Task: estimate the ωB97M-V/SMD//B3LYP-D4 result for the aqueous oxidation of the Si-Si bond of Si(SiH3)3-SiH3 (a cluster model of silicon) by peracetic acid with HF (3 further explicit waters, etchant at 1 mol/L, its parts already together, multistep oxidation) (remark: this method missed its lab check).
Answer: gas-phase electronic energy term in the Gibbs free energy barrier ΔG‡ at 25 °C 61.9 kJ/mol, continuum solvation contribution to the Gibbs energy of activation at 25 °C -8.3 kJ/mol, ZPE contribution to ΔG‡ at 25 °C 1.4 kJ/mol, thermal enthalpy component of the free energy barrier at 25 °C -0.7 kJ/mol and ΔG‡ − ΔH‡ at 25 °C (entropic term, −TΔS‡) 57.1 kJ/mol

Task: estimate the ωB97M-V/SMD//B3LYP-D4 result for Cd–Se bond cleavage in Cd(OH)(H2O)2-SeH (a cluster model of CdSe) by OH⁻ in aqueous solution (3 more waters included explicitly, 1 mol dm⁻³ etchant, proceeds by hydrolysis) (remark: this method missed its lab check; the metal has fewer neighbors than in many solids, so may react far more easily than its film; the metal may hold too few waters; ωB97M-V's barriers on metals are below measured ones).
Answer: gas-phase electronic energy term in the Gibbs free energy barrier ΔG‡ at 25 °C 127.8 kJ/mol, continuum solvation contribution to the Gibbs energy of activation at 25 °C -63.3 kJ/mol, ZPE contribution to ΔG‡ at 25 °C -4.7 kJ/mol, thermal enthalpy component of the free energy barrier at 25 °C 1.5 kJ/mol and ΔG‡ − ΔH‡ at 25 °C (entropic term, −TΔS‡) -3.5 kJ/mol

Task: estimate the ωB97M-V/SMD//B3LYP-D4 result for the wet-etch step in which aqueous HF2⁻ breaks the Si-H bond in silicon native oxide (modeled as the cluster Si(OSiH3)2(SiH3)-H) (extra explicit waters: 3, etchant: 1 M, mechanism: associative) (remark: this method missed its lab check).
Answer: gas-phase electronic energy term in the Gibbs free energy barrier ΔG‡ at 25 °C -30.4 kJ/mol, continuum solvation contribution to the Gibbs energy of activation at 25 °C 30.9 kJ/mol, ZPE contribution to ΔG‡ at 25 °C 0.3 kJ/mol, thermal enthalpy component of the free energy barrier at 25 °C 0.2 kJ/mol and ΔG‡ − ΔH‡ at 25 °C (entropic term, −TΔS‡) 57.3 kJ/mol

Q: What does ωB97M-V/SMD//B3LYP-D4 give for the aqueous-phase reaction of HF2⁻ with SiH(SiH3)2-SiH3 (Si cluster model) that breaks the Si-Si bond (1 further explicit water, etchant at 1 mol/L, associative path) (remark: this method missed its lab check; rough, as its top isn't a saddle; with so few waters the barrier may be far off)?
A: The gas-phase electronic energy term in the Gibbs free energy barrier ΔG‡ at 25 °C is -7.1 kJ/mol, the continuum solvation contribution to the Gibbs energy of activation at 25 °C is 75.5 kJ/mol, the ZPE contribution to ΔG‡ at 25 °C is 0.5 kJ/mol, the thermal enthalpy component of the free energy barrier at 25 °C is 1.9 kJ/mol and the ΔG‡ − ΔH‡ at 25 °C (entropic term, −TΔS‡) is 44.7 kJ/mol.